First-principles data

The (010) facet of intermetallic Co2Ag3Al3 (Cm) (5.7 Å thin film) was studied in PET-OMat-S (machine-learned potential), where its surface energy per unit area equals 1.2 J/m². TiSnS2Se2 (Cm) was studied in hybrid DFT (HSE06) (remark: doubtful: the average over energy may be far from the value at the Fermi level itself, and can even change the other way), where its near-Fermi-level density of states (DOS, window half-width ≈ 0.4 eV) equals 0.067 states/eV per atom. Within vdW-DF-cx, a 2D slab of lead monoxide (P6_3mc) (4-layer) is found to have a harmonic mean of the directional hole effective masses of 2.571 m_e. Ba3SrAu6 (Amm2) was studied in PET-OMAD-S (machine-learned potential), where its bulk modulus B0 equals 39 GPa. The (110) facet of palladium aluminum silicide (PdAl4Si) (I4_1/amd) (6.3 Å thin film) was studied in hybrid DFT (HSE06) (remark: doubtful: it includes the strain energy of another functional's geometry), where its surface energy per unit area equals 1.1 J/m². Rb substituting for K (next to 4 K, 3 Mg and 4 Sn) in hexagonal K₄MgCdSn₂ (P6̄m2) (sublattice concentration 1/16) was studied in hybrid DFT (HSE06), where its theoretical electronic gap between occupied and empty levels equals 0.000 eV. Within hybrid DFT (HSE06), the (10-10) facet of intermetallic ScIrSn (P-62m) (19.5 Å thin film) is found to have a workfunction of 4.2 eV. Within PBEsol+DMFT, Ga2MnWO8 (Cmmm) is found to have a maximum PM-phase persistent d-shell moment of 2.967 Bohr magnetons and a max. d-shell μ_inst of 3.165 Bohr magnetons. The (010) facet of thallium(I) triiodide (Pnma) (12.4 Å thin film) was studied in hybrid DFT (HSE06), where its nearest-neighbor distance averaged over all atoms equals 3.038 Å, its slab thickness between the outermost nuclei equals 10.34 Å and its smallest interatomic separation equals 2.819 Å. The Al_Pd defect in 1T-palladium ditelluride (1 out of 9) was studied in DFT (r2SCAN), where its substitutional energy equals 0.1 eV. Within hybrid DFT (HSE06), Co4PdNi (P-6m2) is found to have a theoretical E_gap of 0.0 eV. Within DFT (PBEsol), the V_Se[0] defect (next to 4 Pb and 2 Sn) in Pb2SnSeTe2 (P1) (24-site supercell) is found to have a theoretical electronic gap between occupied and empty levels of 0.000 eV.